DFT results

| Formula | Space group | Case | Theory | Remark | Calculated bandgap [eV] |
|---|---|---|---|---|---|
| In5Co(100) surface | I4/mcm | 10.4 Å film | WC | - | 0.00 |
| Ag3Au2 | Immm | - | DFT (PBEsol) | - | 0.00 |
| ZrTaC2 | P4/nmm | - | HISS | - | 0.00 |
| Pb3ZnSTeSe2 | Amm2 | - | HSE12 | doubtful: it relaxed to a cell whose proportions differ from the given one's by over 8% | 1.12 |
| Sn4Ni3Pt2(11-20) surface | P3m1 | 8.3 Å film | HSE06 hybrid DFT | - | 0.00 |
| Al2W3Ti3(10-10) surface | R32 | 10.2 Å film | HSEsol | - | 0.00 |
| Lu2KCsP2O | I4mm | - | SCAN+rVV10 | - | 0.42 |
| Au3Pt(11-20) surface | R-3m | 8.5 Å film | HSE06 hybrid DFT | - | 0.00 |
| Ni2Hf2Mg(100) surface | P4/mbm | 7.2 Å film | DFT (PBEsol) | - | 0.00 |
| YNiCuSi2 | I-4m2 | (100) surface, 5.9 Å film | r2SCAN meta-GGA | - | 0.00 |
| Ag3NbSe3Te | R3m | - | SCAN | - | 1.41 |
| ZnCaAsH(11-20) surface | R-3m | 6.1 Å film | r2SCAN meta-GGA | - | 1.19 |